DFT results

When the 24 In atoms in amorphous InGaZnO4 (a-InGaZnO4) (defect-free, quenched sample 5) is calculated with r²SCAN (remark: not checked against measurements; a learned potential made the glass), the standard deviation over atoms of the initial-state In 1s shift is 0.21 eV, the lowest initial-state In 1s binding-energy shift (relative to their mean) is -0.41 eV and the highest initial-state In 1s binding-energy shift (relative to their mean) is 0.41 eV. When the 12 In atoms in amorphous indium-gallium oxide (1:5 In:Ga) (defect-free, quenched sample 1) is calculated with r²SCAN (remark: not checked against measurements; a learned potential made the glass), the standard deviation over atoms of the initial-state In 1s shift is 0.32 eV, the lowest initial-state In 1s binding-energy shift (relative to their mean) is -0.58 eV and the highest initial-state In 1s binding-energy shift (relative to their mean) is 0.42 eV. When the 36 In atoms in a-In–Ga–Zn–O with cation ratio In:Ga:Zn = 3:1:2 (defect-free, quenched sample 1) is calculated with r²SCAN (remark: not checked against measurements; a learned potential made the glass), the standard deviation over atoms of the initial-state In 1s shift is 0.30 eV, the lowest initial-state In 1s binding-energy shift (relative to their mean) is -0.60 eV and the highest initial-state In 1s binding-energy shift (relative to their mean) is 0.78 eV. When the 28 In atoms in a-In–Ga–Zn–O with cation ratio In:Ga:Zn = 2:2:1 (defect-free, quenched sample 5) is calculated with r²SCAN (remark: not checked against measurements; a learned potential made the glass), the standard deviation over atoms of the initial-state In 1s shift is 0.31 eV, the lowest initial-state In 1s binding-energy shift (relative to their mean) is -0.55 eV and the highest initial-state In 1s binding-energy shift (relative to their mean) is 0.49 eV. We ran r²SCAN on the 28 In atoms in a-In–Ga–Zn–O with cation ratio In:Ga:Zn = 2:1:2 (defect-free, quenched sample 1) (remark: not checked against measurements; a learned potential made the glass) and found that its standard deviation over atoms of the initial-state In 1s shift is 0.23 eV, its lowest initial-state In 1s binding-energy shift (relative to their mean) is -0.51 eV and its highest initial-state In 1s binding-energy shift (relative to their mean) is 0.51 eV. When the 48 In atoms in amorphous In-Ga-Zn oxide (In:Ga:Zn = 4:1:1) (defect-free, quenched sample 2) is calculated with r²SCAN (remark: not checked against measurements; a learned potential made the glass), the standard deviation over atoms of the initial-state In 1s shift is 0.27 eV, the lowest initial-state In 1s binding-energy shift (relative to their mean) is -0.66 eV and the highest initial-state In 1s binding-energy shift (relative to their mean) is 0.66 eV. When the 36 In atoms in amorphous indium-gallium oxide (1:1 In:Ga) (defect-free, quenched sample 3) is calculated with r²SCAN (remark: not checked against measurements; a learned potential made the glass), the standard deviation over atoms of the initial-state In 1s shift is 0.26 eV, the lowest initial-state In 1s binding-energy shift (relative to their mean) is -0.35 eV and the highest initial-state In 1s binding-energy shift (relative to their mean) is 0.90 eV. When the 24 In atoms in amorphous indium-gallium oxide (1:2 In:Ga) (defect-free, quenched sample 1) is calculated with r²SCAN (remark: not checked against measurements; a learned potential made the glass), the standard deviation over atoms of the initial-state In 1s shift is 0.27 eV, the lowest initial-state In 1s binding-energy shift (relative to their mean) is -0.57 eV and the highest initial-state In 1s binding-energy shift (relative to their mean) is 0.52 eV.